Relaxed structures from a DFT study of Cu on Si's site at the C core of the Frank partial of vacancy type in SiC (P63mc)

They can include metastable forms and reference structures, such as a clean host or a free molecule. Learned potentials proposed many of the starting structures, and made any amorphous part.

The defect in the dipole's cell (C360CuSi359, charge -1), relaxed in r2SCAN:
720
Lattice="15.9459 -19.0004 0.0069 16.0182 19.0004 0.1043 0 0 12.3107" pbc="T T T"
Si 21.269 -10.882 0.046
C 15.935 -9.075 0.032
Si 19.473 -8.433 0.05
Si 10.658 -5.585 0.022
C 21.251 -8.991 0.053
C 14.193 -6.489 0.052
C 19.478 -6.544 0.072
Si 15.977 -5.928 0.069
Si 21.233 -5.863 0.075
C 16.023 -4.058 0.104
C 21.249 -3.996 0.094
C 10.703 -3.73 0.073
Si 17.786 -3.435 0.109
Si 12.531 -3.325 0.105
C 17.862 -1.562 0.148
Si 21.352 -0.914 0.149
C 9.026 3.023 0.108
Si 10.725 3.776 0.136
Si 21.248 3.987 0.145
Si 16.028 4.058 0.147
C 10.709 5.641 0.109
Si 7.133 5.753 0.072
C 21.277 5.848 0.105
C 16.012 5.933 0.12
Si 12.461 6.389 0.114
Si 17.77 6.57 0.113
C 7.129 7.667 0.066
C 12.475 8.268 0.094
C 17.77 8.463 0.09
Si 10.662 8.688 0.085
Si 15.993 9.08 0.089
C 10.665 10.572 0.065
C 12.634 -1.5 0.179
Si 16.117 -0.932 0.157
Si 10.894 -0.809 0.226
C 16.116 0.933 0.187
C 11.016 0.953 0.202
Si 14.374 1.554 0.193
Si 19.534 1.551 0.219
C 14.293 3.416 0.154
C 19.492 3.421 0.153
C 21.272 0.916 0.301
Cu 9.053 1.068 0.409
Si 6.499 0.274 1.249
C 25.258 0.46 1.346
C 7.996 -3.348 1.424
C 2.634 -2.901 1.447
Si 4.471 -2.295 1.425
C 4.528 -0.352 1.355
Si 0.8 0.323 1.429
C 16.79 -16.754 1.473
C 18.625 -14.2 1.524
C 13.236 -14.04 1.502
Si 15.036 -13.49 1.515
C 15.044 -11.572 1.544
C 9.732 -11.104 1.52
Si 13.288 -10.825 1.538
C 7.944 -8.396 1.504
Si 11.514 -8.153 1.542
C 6.161 -5.688 1.481
Si 7.969 -5.241 1.469
Si 24.224 -1.103 1.539
C 30.897 -0.306 1.539
Si 27.187 0.53 1.48
C 6.367 2.302 1.496
Si 2.679 2.875 1.474
Si 20.418 -13.518 1.552
C 20.405 -11.585 1.577
Si 18.612 -10.996 1.564
C 18.598 -9.095 1.582
C 13.266 -8.934 1.556
C 23.924 -8.739 1.602
Si 16.829 -8.456 1.578
Si 22.118 -8.302 1.597
C 16.841 -6.566 1.604
C 22.116 -6.433 1.611
C 11.518 -6.275 1.561
Si 18.606 -5.935 1.614
Si 13.334 -5.83 1.592
Si 23.864 -5.708 1.601
C 18.641 -4.061 1.641
C 13.388 -3.982 1.637
C 23.841 -3.888 1.598
Si 15.168 -3.413 1.647
Si 20.39 -3.403 1.641
Si 9.816 -3.024 1.616
Si 25.495 -2.974 1.592
C 29.11 -2.931 1.567
C 27.367 2.519 1.563
Si 29.191 3.024 1.577
Si 8.082 3.308 1.605
Si 23.878 3.797 1.577
C 8.031 5.249 1.634
C 23.934 5.643 1.589
Si 25.756 6 1.602
Si 9.778 6.108 1.641
Si 20.415 6.505 1.642
C 9.799 7.996 1.628
Si 7.983 8.38 1.608
C 15.126 8.426 1.632
C 20.418 8.387 1.622
Si 23.994 8.717 1.61
Si 13.331 8.947 1.629
Si 18.656 9.075 1.624
C 13.321 10.848 1.608
C 18.642 10.973 1.606
Si 11.512 11.303 1.602
Si 22.201 11.407 1.604
Si 16.859 11.634 1.604
C 11.497 13.219 1.589
C 16.842 13.557 1.584
Si 13.218 14.091 1.581
Si 18.641 14.175 1.579
Si 14.975 16.756 1.556
C 15.252 -1.548 1.69
C 20.483 -1.542 1.682
Si 13.512 -0.91 1.706
Si 18.721 -0.936 1.69
C 13.53 0.933 1.731
C 18.689 0.929 1.747
Si 11.766 1.523 1.746
Si 16.948 1.563 1.724
C 11.673 3.341 1.691
C 16.894 3.44 1.69
C 22.093 3.357 1.688
Si 13.401 3.993 1.686
Si 18.638 4.054 1.687
C 13.375 5.848 1.657
C 18.641 5.93 1.656
Si 15.125 6.538 1.654
C 9.896 -1.195 1.801
Si 22.164 1.513 1.879
C 8.692 -0.178 2.153
C 7.271 -0.649 2.666
Si 24.478 1.273 2.832
Si 7.157 -2.555 2.921
Si 3.586 0.302 2.914
C 14.045 -16.693 3.006
Si 15.881 -16.1 3.016
C 15.918 -14.174 3.05
Si 12.385 -13.3 3.046
Si 8.846 -7.858 3.044
C 8.83 -5.964 3.026
Si 5.304 -4.962 3.01
C 5.33 -3.033 2.975
C 1.725 -0.325 2.959
C 28.061 -0.269 3.041
C 3.595 2.236 3.006
Si 5.418 2.912 3.03
Si 17.72 -13.558 3.065
C 17.72 -11.637 3.096
C 12.385 -11.388 3.072
Si 15.946 -10.971 3.089
Si 21.266 -10.88 3.126
Si 10.638 -10.574 3.062
C 15.935 -9.074 3.11
C 21.25 -8.99 3.131
C 10.601 -8.685 3.074
Si 14.178 -8.367 3.102
Si 19.472 -8.432 3.127
Si 24.799 -8.036 3.141
C 14.193 -6.489 3.128
C 19.478 -6.543 3.149
C 24.8 -6.164 3.139
Si 15.977 -5.927 3.145
Si 10.658 -5.58 3.101
Si 26.521 -5.265 3.135
Si 22.987 -3.315 3.136
C 26.492 -3.334 3.128
Si 28.159 -2.332 3.101
C 23.15 -1.418 3.11
Si 29.965 0.355 3.075
C 24.699 3.091 3.094
Si 26.546 3.322 3.112
C 5.388 4.879 3.088
C 26.604 5.244 3.137
Si 7.123 5.758 3.148
Si 23.075 6.325 3.139
C 7.126 7.67 3.15
C 23.077 8.198 3.147
C 10.665 10.57 3.143
C 21.303 10.839 3.146
C 15.976 10.983 3.147
Si 14.176 11.555 3.142
Si 19.536 11.581 3.142
C 14.148 13.497 3.123
C 19.522 13.496 3.122
Si 15.93 14.189 3.119
C 15.905 16.118 3.098
Si 17.732 16.751 3.086
Si 21.233 -5.863 3.152
C 16.023 -4.057 3.179
C 21.249 -3.996 3.172
C 10.703 -3.722 3.153
Si 17.785 -3.435 3.185
Si 12.537 -3.333 3.181
C 17.859 -1.562 3.223
Si 16.113 -0.933 3.229
Si 21.352 -0.913 3.226
C 8.993 2.882 3.201
C 14.29 3.413 3.23
C 19.492 3.421 3.23
Si 10.73 3.754 3.219
Si 21.248 3.987 3.222
Si 16.026 4.056 3.224
C 10.692 5.617 3.19
C 21.277 5.848 3.183
C 16.011 5.931 3.197
Si 12.457 6.379 3.191
Si 17.769 6.57 3.191
C 12.47 8.26 3.172
C 17.769 8.462 3.168
Si 10.661 8.687 3.162
Si 21.321 8.951 3.157
Si 15.992 9.079 3.167
C 12.666 -1.507 3.256
Si 10.945 -0.862 3.292
C 11.023 0.924 3.335
C 16.107 0.932 3.258
Si 14.362 1.552 3.262
Si 19.533 1.551 3.295
C 21.271 0.916 3.378
Si 9.202 1.032 3.438
Si 6.346 0.199 4.314
C 4.488 -0.37 4.433
C 25.258 0.459 4.424
Si 7.969 -5.235 4.548
C 7.994 -3.337 4.499
C 2.624 -2.908 4.526
Si 4.454 -2.318 4.5
Si 0.797 0.322 4.505
C 16.788 -16.754 4.551
C 18.622 -14.201 4.602
C 13.236 -14.04 4.58
Si 15.036 -13.491 4.593
Si 20.413 -13.517 4.629
C 15.044 -11.572 4.622
C 9.732 -11.104 4.597
Si 18.61 -10.996 4.642
Si 13.288 -10.825 4.615
C 13.267 -8.934 4.634
C 7.944 -8.395 4.582
Si 11.514 -8.152 4.619
C 11.519 -6.272 4.638
C 6.162 -5.685 4.558
C 29.11 -2.932 4.645
Si 24.224 -1.103 4.617
C 30.895 -0.306 4.617
Si 27.187 0.53 4.557
C 6.353 2.279 4.561
C 27.368 2.519 4.641
Si 2.674 2.874 4.55
Si 14.974 16.755 4.633
C 20.402 -11.584 4.656
C 18.597 -9.094 4.66
C 23.925 -8.739 4.68
Si 16.829 -8.456 4.655
Si 22.118 -8.302 4.674
C 16.841 -6.566 4.681
C 22.116 -6.433 4.688
Si 18.606 -5.935 4.691
Si 13.336 -5.831 4.669
Si 23.864 -5.708 4.679
C 18.641 -4.061 4.718
C 13.392 -3.983 4.714
C 23.841 -3.888 4.676
Si 15.174 -3.415 4.724
Si 20.39 -3.403 4.718
Si 9.81 -3.011 4.689
Si 25.495 -2.974 4.67
Si 29.191 3.024 4.654
Si 8.044 3.31 4.708
Si 23.878 3.797 4.654
C 8.032 5.226 4.7
C 23.934 5.643 4.666
C 13.373 5.845 4.735
C 18.641 5.93 4.733
Si 25.755 6 4.68
Si 9.778 6.102 4.72
Si 15.125 6.537 4.732
Si 20.415 6.505 4.72
C 9.798 7.989 4.705
Si 7.982 8.381 4.685
C 15.125 8.424 4.71
C 20.418 8.387 4.7
Si 23.995 8.718 4.688
Si 13.33 8.944 4.706
Si 18.655 9.074 4.703
C 13.321 10.845 4.685
C 18.641 10.972 4.686
Si 11.512 11.302 4.679
Si 22.201 11.409 4.682
Si 16.858 11.633 4.682
C 11.497 13.219 4.667
C 16.84 13.554 4.662
Si 13.218 14.09 4.659
Si 18.637 14.169 4.656
C 15.264 -1.551 4.769
C 20.483 -1.542 4.758
Si 13.531 -0.913 4.789
Si 18.721 -0.936 4.766
C 13.553 0.929 4.817
C 18.687 0.928 4.821
Si 16.946 1.562 4.797
C 11.677 3.326 4.772
C 16.894 3.439 4.766
C 22.093 3.357 4.765
Si 13.406 3.991 4.764
Si 18.638 4.054 4.764
C 9.932 -1.175 4.879
Si 11.81 1.509 4.854
Si 22.164 1.512 4.956
C 8.756 -0.068 5.153
C 7.279 -0.566 5.712
Si 24.478 1.273 5.91
Si 7.179 -2.517 5.989
C 1.72 -0.328 6.037
Si 3.571 0.3 6.002
C 14.044 -16.693 6.085
Si 15.88 -16.1 6.095
C 15.917 -14.175 6.128
Si 17.719 -13.559 6.143
Si 12.385 -13.3 6.123
C 12.385 -11.387 6.15
Si 10.638 -10.574 6.139
Si 8.847 -7.856 6.121
C 8.832 -5.959 6.103
Si 5.313 -4.953 6.088
C 5.344 -3.012 6.052
C 28.061 -0.27 6.119
C 3.592 2.233 6.083
Si 5.415 2.903 6.109
C 17.719 -11.638 6.174
Si 15.945 -10.971 6.167
Si 21.266 -10.883 6.202
C 15.936 -9.075 6.187
C 21.252 -8.993 6.209
C 10.6 -8.685 6.15
Si 14.178 -8.367 6.179
Si 19.473 -8.433 6.205
Si 24.799 -8.035 6.219
C 14.194 -6.49 6.205
C 19.478 -6.544 6.227
C 24.8 -6.164 6.217
Si 15.979 -5.928 6.223
Si 21.233 -5.863 6.23
Si 10.659 -5.574 6.175
Si 26.521 -5.264 6.212
C 21.248 -3.996 6.249
C 10.705 -3.71 6.225
Si 22.987 -3.315 6.214
C 26.492 -3.334 6.206
Si 28.159 -2.332 6.179
C 23.15 -1.418 6.188
Si 29.966 0.355 6.153
C 24.699 3.091 6.172
Si 26.545 3.322 6.19
C 5.388 4.872 6.162
C 26.603 5.244 6.214
Si 7.123 5.749 6.223
Si 23.075 6.325 6.217
C 7.128 7.66 6.221
C 23.077 8.198 6.225
C 12.47 8.258 6.249
C 17.769 8.462 6.246
Si 10.66 8.686 6.24
Si 21.321 8.952 6.234
Si 15.992 9.078 6.245
C 10.665 10.569 6.22
C 21.303 10.841 6.223
C 15.975 10.982 6.225
Si 14.175 11.554 6.22
Si 19.538 11.583 6.22
C 14.148 13.496 6.201
C 19.527 13.502 6.2
Si 15.929 14.188 6.197
C 15.903 16.117 6.176
Si 17.729 16.748 6.166
C 16.026 -4.058 6.257
Si 17.788 -3.436 6.263
Si 12.543 -3.334 6.257
C 17.865 -1.563 6.301
C 12.681 -1.509 6.336
Si 16.123 -0.934 6.309
Si 21.351 -0.914 6.304
C 16.119 0.931 6.338
Si 14.38 1.551 6.346
C 8.992 2.874 6.279
C 14.293 3.412 6.308
C 19.492 3.42 6.307
Si 10.735 3.751 6.302
Si 21.248 3.987 6.299
Si 16.03 4.056 6.301
C 10.692 5.612 6.267
C 21.277 5.847 6.26
C 16.012 5.931 6.275
Si 12.459 6.378 6.27
Si 17.77 6.57 6.268
Si 10.969 -0.863 6.382
C 11.044 0.924 6.432
Si 19.533 1.55 6.371
C 21.271 0.916 6.455
Si 9.227 1.036 6.563
Si 6.363 0.226 7.389
C 4.498 -0.362 7.509
C 25.258 0.459 7.502
C 16.789 -16.755 7.629
C 6.165 -5.681 7.635
Si 7.971 -5.23 7.623
C 7.998 -3.325 7.572
C 2.629 -2.904 7.604
Si 4.46 -2.31 7.58
Si 0.798 0.322 7.587
Si 27.187 0.53 7.635
C 6.357 2.285 7.642
Si 2.675 2.874 7.631
C 18.623 -14.203 7.679
C 13.236 -14.04 7.658
Si 15.036 -13.491 7.671
Si 20.413 -13.52 7.708
C 15.044 -11.572 7.7
C 20.403 -11.587 7.732
C 9.732 -11.104 7.675
Si 18.61 -10.997 7.719
Si 13.288 -10.825 7.693
C 18.598 -9.095 7.738
C 13.267 -8.934 7.711
Si 16.829 -8.456 7.733
C 7.944 -8.395 7.658
Si 11.515 -8.152 7.695
C 11.52 -6.273 7.711
Si 13.337 -5.833 7.747
Si 25.495 -2.974 7.748
C 29.11 -2.931 7.723
Si 24.224 -1.103 7.694
C 30.897 -0.306 7.696
C 27.367 2.519 7.719
Si 29.191 3.024 7.732
Si 23.877 3.797 7.732
C 23.934 5.643 7.744
C 11.497 13.219 7.745
C 16.842 13.556 7.739
Si 13.218 14.091 7.737
Si 18.64 14.172 7.734
Si 14.975 16.755 7.712
C 23.925 -8.739 7.756
Si 22.118 -8.302 7.752
C 16.841 -6.566 7.759
C 22.116 -6.433 7.766
Si 18.606 -5.935 7.769
Si 23.864 -5.708 7.756
C 18.641 -4.062 7.797
C 13.395 -3.985 7.791
C 23.84 -3.887 7.753
Si 15.177 -3.416 7.803
Si 20.391 -3.403 7.797
Si 9.815 -3.012 7.768
C 15.272 -1.553 7.847
C 20.484 -1.542 7.837
Si 18.722 -0.937 7.846
Si 8.048 3.312 7.796
C 16.896 3.439 7.843
C 22.092 3.357 7.843
Si 13.412 3.993 7.843
Si 18.64 4.054 7.841
C 8.033 5.227 7.775
C 13.375 5.846 7.813
C 18.642 5.93 7.811
Si 25.755 6 7.757
Si 9.78 6.104 7.799
Si 15.127 6.538 7.81
Si 20.415 6.505 7.797
C 9.798 7.99 7.78
Si 7.983 8.382 7.76
C 15.125 8.425 7.788
C 20.418 8.387 7.777
Si 23.994 8.718 7.765
Si 13.33 8.945 7.784
Si 18.656 9.076 7.78
C 13.321 10.846 7.762
C 18.642 10.974 7.763
Si 11.512 11.303 7.757
Si 22.202 11.411 7.759
Si 16.859 11.634 7.759
Si 13.544 -0.913 7.871
C 13.57 0.929 7.898
C 18.692 0.928 7.9
Si 11.831 1.513 7.943
Si 16.953 1.562 7.877
C 11.683 3.328 7.851
C 9.942 -1.177 7.958
Si 22.163 1.512 8.033
C 8.767 -0.068 8.239
C 7.287 -0.562 8.779
Si 24.478 1.273 8.988
C 5.348 -3.011 9.129
Si 7.183 -2.517 9.068
C 1.731 -0.326 9.118
Si 3.586 0.303 9.086
C 14.045 -16.693 9.162
Si 15.881 -16.1 9.173
C 15.918 -14.174 9.206
Si 17.72 -13.559 9.222
Si 12.385 -13.3 9.201
C 12.385 -11.387 9.227
Si 15.946 -10.971 9.244
Si 10.639 -10.574 9.217
C 10.601 -8.684 9.227
Si 8.847 -7.858 9.197
C 8.833 -5.962 9.177
Si 10.662 -5.583 9.249
Si 5.314 -4.952 9.167
C 28.061 -0.269 9.197
Si 29.966 0.356 9.231
C 3.599 2.235 9.163
Si 5.423 2.906 9.195
C 24.698 3.091 9.249
C 5.39 4.874 9.239
Si 17.735 16.75 9.246
C 17.72 -11.638 9.251
Si 21.265 -10.88 9.278
C 15.936 -9.074 9.265
C 21.25 -8.99 9.286
Si 14.178 -8.367 9.258
Si 19.472 -8.432 9.283
Si 24.799 -8.036 9.297
C 14.193 -6.489 9.285
C 19.478 -6.543 9.305
C 24.799 -6.164 9.294
Si 15.978 -5.928 9.302
Si 21.233 -5.863 9.308
Si 26.521 -5.264 9.29
C 16.024 -4.058 9.338
C 21.248 -3.997 9.327
C 10.712 -3.725 9.295
Si 17.787 -3.436 9.343
Si 12.547 -3.338 9.335
Si 22.987 -3.315 9.292
C 26.491 -3.334 9.284
Si 28.159 -2.332 9.257
C 23.15 -1.418 9.266
Si 26.545 3.322 9.267
C 26.603 5.244 9.292
C 10.694 5.62 9.343
Si 7.122 5.762 9.298
C 21.277 5.848 9.338
Si 23.075 6.325 9.294
Si 12.461 6.382 9.348
Si 17.771 6.571 9.346
C 7.126 7.67 9.293
C 23.077 8.199 9.302
C 12.471 8.262 9.327
C 17.77 8.464 9.323
Si 10.661 8.689 9.317
Si 21.322 8.952 9.312
Si 15.993 9.08 9.322
C 10.665 10.571 9.297
C 21.304 10.841 9.3
C 15.976 10.984 9.302
Si 14.176 11.556 9.297
Si 19.539 11.585 9.298
C 14.149 13.498 9.278
C 19.529 13.504 9.277
Si 15.931 14.19 9.275
C 15.907 16.119 9.254
C 17.864 -1.563 9.381
C 12.691 -1.514 9.411
Si 16.121 -0.933 9.392
Si 21.352 -0.914 9.382
C 16.125 0.931 9.417
Si 14.389 1.553 9.428
C 9.002 2.88 9.358
C 14.299 3.415 9.385
C 19.492 3.421 9.385
Si 10.743 3.76 9.382
Si 21.248 3.987 9.377
Si 16.033 4.058 9.379
C 16.014 5.933 9.352
Si 10.987 -0.867 9.455
C 11.06 0.919 9.503
C 21.272 0.916 9.534
Si 19.534 1.55 9.451
Si 9.257 1.05 9.667
Si 6.384 0.24 10.475
C 8.002 -3.346 10.647
C 4.522 -0.362 10.596
C 25.258 0.46 10.579
C 16.79 -16.754 10.706
C 13.236 -14.04 10.735
Si 15.036 -13.49 10.749
C 7.944 -8.396 10.736
C 6.163 -5.685 10.713
Si 7.969 -5.241 10.699
C 2.636 -2.901 10.682
Si 4.471 -2.308 10.661
Si 0.802 0.323 10.665
Si 27.187 0.53 10.713
C 6.373 2.287 10.725
Si 2.678 2.874 10.711
C 18.625 -14.201 10.757
Si 20.418 -13.519 10.787
C 15.044 -11.572 10.777
C 20.405 -11.585 10.809
C 9.732 -11.104 10.752
Si 18.612 -10.997 10.797
Si 13.288 -10.825 10.771
C 18.598 -9.095 10.815
C 13.267 -8.934 10.789
C 23.924 -8.738 10.834
Si 16.829 -8.456 10.811
Si 22.117 -8.302 10.83
Si 11.514 -8.153 10.773
C 16.841 -6.566 10.837
C 22.115 -6.433 10.844
C 11.518 -6.274 10.791
Si 18.606 -5.935 10.847
Si 13.335 -5.83 10.827
Si 23.864 -5.708 10.834
C 23.841 -3.887 10.831
Si 9.824 -3.055 10.841
Si 25.495 -2.974 10.826
C 29.111 -2.931 10.8
Si 24.224 -1.103 10.772
C 30.898 -0.306 10.773
C 27.367 2.519 10.796
Si 29.191 3.024 10.81
Si 23.877 3.797 10.809
C 8.031 5.256 10.838
C 23.934 5.643 10.821
Si 25.755 6 10.835
Si 7.983 8.381 10.838
Si 23.994 8.718 10.842
C 13.322 10.848 10.839
C 18.643 10.975 10.84
Si 11.512 11.303 10.834
Si 22.201 11.409 10.837
Si 16.86 11.635 10.837
C 11.497 13.22 10.822
C 16.844 13.557 10.817
Si 13.219 14.091 10.814
Si 18.642 14.175 10.812
Si 14.976 16.756 10.79
C 18.641 -4.062 10.875
C 13.39 -3.982 10.874
Si 15.172 -3.414 10.883
Si 20.39 -3.403 10.875
C 15.261 -1.551 10.929
C 20.484 -1.542 10.915
Si 18.722 -0.936 10.925
Si 8.079 3.339 10.891
C 11.692 3.345 10.921
C 16.895 3.44 10.923
C 22.092 3.357 10.921
Si 13.413 4 10.919
Si 18.639 4.054 10.92
C 13.379 5.853 10.89
C 18.642 5.93 10.889
Si 9.782 6.113 10.877
Si 15.128 6.541 10.887
Si 20.415 6.505 10.875
C 9.799 7.998 10.857
C 15.127 8.428 10.865
C 20.418 8.387 10.854
Si 13.332 8.948 10.862
Si 18.656 9.076 10.858
C 9.931 -1.23 10.99
Si 13.526 -0.909 10.961
C 13.572 0.933 10.969
C 18.691 0.928 10.98
Si 11.829 1.529 11.015
Si 16.951 1.563 10.959
Si 22.164 1.512 11.112
C 8.803 -0.213 11.249
C 7.398 -0.599 11.82
Si 24.478 1.273 12.065
C 14.045 -16.692 12.24
Si 5.316 -4.951 12.246
C 5.357 -3.007 12.208
Si 7.2 -2.54 12.151
C 1.731 -0.324 12.192
Si 3.595 0.304 12.171
C 3.601 2.237 12.239
Si 15.881 -16.1 12.25
C 15.918 -14.174 12.283
Si 17.721 -13.558 12.299
Si 12.385 -13.3 12.279
C 17.72 -11.637 12.329
C 12.385 -11.388 12.305
Si 15.946 -10.971 12.322
Si 10.639 -10.574 12.295
C 10.601 -8.685 12.306
Si 14.178 -8.367 12.335
Si 8.846 -7.86 12.276
C 8.83 -5.967 12.257
Si 28.159 -2.332 12.334
C 23.151 -1.418 12.343
C 28.061 -0.269 12.274
Si 29.966 0.356 12.308
Si 5.428 2.906 12.274
C 24.699 3.091 12.327
Si 26.545 3.323 12.345
C 5.395 4.874 12.318
C 15.907 16.119 12.331
Si 17.736 16.753 12.323
Si 24.799 -8.036 12.374
C 24.799 -6.164 12.372
Si 26.521 -5.265 12.368
Si 22.987 -3.315 12.369
C 26.492 -3.334 12.361
C 26.603 5.244 12.37
Si 23.075 6.325 12.372
C 23.077 8.198 12.38
Si 21.321 8.951 12.389
C 21.303 10.839 12.378
C 15.976 10.984 12.38
Si 14.176 11.556 12.375
Si 19.539 11.585 12.376
C 14.149 13.498 12.356
C 19.53 13.505 12.355
Si 15.931 14.19 12.352
